Simulation summary

Task: estimate the DFT (r2SCAN) result for tetragonal MnNdGeH(100) in P4/nmm, No. 129 (terminated by MnNdGeH over MnNdGeH).
Answer: outward relaxation of surface Nd atoms relative to the slab center -0.15 angstrom, outward relaxation of surface Mn atoms relative to the slab center -0.07 angstrom, outward relaxation of surface Ge atoms relative to the slab center 0.03 angstrom and outward relaxation of surface H atoms relative to the slab center -0.10 angstrom

Task: estimate the r2SCAN+U result for the (111) surface of Bi2NiMnO6 in C2/c (ending in O (out of Bi2O2) over Bi2O (out of Bi2O2) and O).
Answer: atom-projected moment m of the Ni atoms closest to the surface 1.67 μB and atom-projected moment m of the Mn atoms closest to the surface 2.67 μB

Q: What does DFT (r2SCAN) give for double perovskite GdSr2SbO6(10-1) (terminated by O over O and O)?
A: The surface energy is 1.28 J m-2.

Task: estimate the hybrid DFT (HSE06) result for monoclinic Mo2LiSbO8(10-1) in C2/c, No. 15 (terminated by 2 O over O, from the bulk band edges).
Answer: ionisation energy 7.92 eV